r2SCAN-L gives a Pb atom occupying an As lattice site (Pb_As) (5-fold site) in La2Pd4As3Te (space group C222) (1 in every 9 substituted) a density of states within about 0.4 eV of the Fermi energy of 0.451 states/eV per atom.
PBEsol gives a Cu atom occupying a Rh lattice site (Cu_Rh) in L12 NbRh3 (doped with 16.7% copper) a density of states within about 0.4 eV of the Fermi energy of 0.553 states/eV per atom.
optB88-vdW gives a neutral vacant Ag site (Va_Ag) in BaMg6Ag2 (space group P4/mmm) (36 atoms/cell) a density of states within about 0.4 eV of the Fermi energy of 0.520 states/eV per atom.
PBEsol predicts that Cs2VBr6 (space group Fm-3m) has a density of states within about 0.4 eV of the Fermi energy of 0.451 states/eV per atom, a spin polarisation near the Fermi level of 98.55 % and a highest spin moment of any atom of 1.052 μB.
r2SCAN predicts that a neutral vacant As site (Va_As) (4-fold site) in Ca3Cu2Mn2As4 (space group P-3m1) (33 atoms/cell) has a density of states within about 0.4 eV of the Fermi energy of 0.285 states/eV per atom, a spin polarisation near the Fermi level of 5.11 %, a total magnetization of the cell of 0.770 μB and a highest spin moment of any atom of 4.238 μB.
MS-PBEl predicts that ZrW2Mo3N6 (space group P312) has a density of states within about 0.4 eV of the Fermi energy of 0.437 states/eV per atom.
PBEsol gives Ta5Pd (space group P-1) a density of states within about 0.4 eV of the Fermi energy of 0.769 states/eV per atom, a polycrystalline shear modulus in the Voigt-Reuss-Hill approximation of 70.41 GPa, an E_VRH of 190.5 GPa, a Voigt-Reuss-Hill Poisson ratio ν_VRH of 0.353, a longitudinal acoustic velocity (polycrystalline average) of 4.354 km/s and a shear sound speed (polycrystalline) of 2.077 km/s.
r2SCAN+rVV10 predicts that a neutral Pd-on-Ga antisite in Pd6CuGa (space group P4/mmm) (32-atom cell) has a density of states within about 0.4 eV of the Fermi energy of 0.880 states/eV per atom.
LDA gives a neutral vacant Si site (Va_Si) (next to 1 Ge and 3 Sn) in Sn3Ge4Si5 (space group Cm) (24 atoms/cell) a density of states within about 0.4 eV of the Fermi energy of 0.209 states/eV per atom.
HSE06 gives Mn3FeNi12 (space group Cmmm) a density of states within about 0.4 eV of the Fermi energy of 0.222 states/eV per atom, a spin polarisation near the Fermi level of -10.59 % and a highest spin moment of any atom of 3.892 μB.
HSE06 predicts that Ba2IrPtGe (space group P4/nmm) has a density of states within about 0.4 eV of the Fermi energy of 0.307 states/eV per atom, a polycrystalline shear modulus in the Voigt-Reuss-Hill approximation of 21.65 GPa, an E_VRH of 56.85 GPa, an elastic tensor component C11 of 110.2 GPa, an elastic tensor component C12 of 44.42 GPa and an elastic tensor component C13 of 27.48 GPa.
r2SCAN+D3(BJ)-ATM gives Ta2CN (space group Cmc21) a density of states within about 0.4 eV of the Fermi energy of 0.498 states/eV per atom.
PBEsol gives a neutral vacant Zn site (Va_Zn) in VPd9Zn2 (space group P4/mmm) (48 atoms/cell) a density of states within about 0.4 eV of the Fermi energy of 0.924 states/eV per atom.
PBEsol predicts that a neutral N interstitial in Zr2Rh3Si (space group R-3m) (24-atom cell) has a density of states within about 0.4 eV of the Fermi energy of 0.596 states/eV per atom.
HISS predicts that W substituting for Ta (site 2 of 2) in K2BaTa3O9 (space group P-3m1) (1 in 6) has a density of states within about 0.4 eV of the Fermi energy of 0.140 states/eV per atom.
HSE06 predicts that Hf5CdSi4 (space group P1) (close pair) has a density of states within about 0.4 eV of the Fermi energy of 0.364 states/eV per atom.